{"formula": "InGaZnO4 in a low-density amorphous state at 5.53 g/cm³", "case": "In atom (bonded to 6 O; 3.96 Å from the defect) at interstitial H (charge -1; as H on metal; nearest metals Zn at 1.7 Å, In at 1.9 Å, Zn at 2.9 Å, In at 2.9 Å and In at 3.4 Å)", "xc": "HSE06 on r2SCAN geometries", "remark": "such values missed their lab check, which had only other elements; a learned potential made the glass; usually not the lowest form at this charge; the sign means little, as η is near 1", "¹¹⁵In C_Q [MHz]": -153}